Computed values

Heusler MgPd2Sb | r²SCAN | mean Bader basin volume (Mg): 5.7 Å³ | mean Bader basin volume (Pd): 20.7 Å³ | mean Bader basin volume (Sb): 21.3 Å³
GdYCu2O2Te2 (P4mm, #99) | r²SCAN | mean Bader basin volume (Gd): 15.9 Å³ | mean Bader basin volume (Y): 14.0 Å³ | mean Bader basin volume (Cu): 14.2 Å³ | mean Bader basin volume (O): 13.1 Å³ | mean Bader basin volume (Te): 32.9 Å³
GdNpPO (Pmc21) | r²SCAN | mean Bader basin volume (Gd): 20.3 Å³ | mean Bader basin volume (Np): 25.4 Å³ | mean Bader basin volume (P): 33.3 Å³ | mean Bader basin volume (O): 14.8 Å³
Sr2CaGa (P4/mmm, #123) | r²SCAN | mean Bader basin volume (Sr): 25.9 Å³ | mean Bader basin volume (Ca): 55.1 Å³ | mean Bader basin volume (Ga): 48.4 Å³
SrLaN2 (C2/m, #12) | r²SCAN | mean Bader basin volume (Sr): 18.6 Å³ | mean Bader basin volume (La): 26.4 Å³ | mean Bader basin volume (N): 17.2 Å³
Au2HfGa (I4/mmm, #139) | r²SCAN | mean Bader basin volume (Au): 21.4 Å³ | mean Bader basin volume (Hf): 13.3 Å³ | mean Bader basin volume (Ga): 15.2 Å³
V2WFe (P4/mmm, #123) | r²SCAN | mean Bader basin volume (V): 10.5 Å³ | mean Bader basin volume (W): 18.6 Å³ | mean Bader basin volume (Fe): 14.8 Å³
HoAl3Cl12 (P3112, #151) | r2SCAN+rVV10 | mean Bader basin volume (Ho): 14.5 Å³ | mean Bader basin volume (Al): 4.6 Å³ | mean Bader basin volume (Cl): 33.5 Å³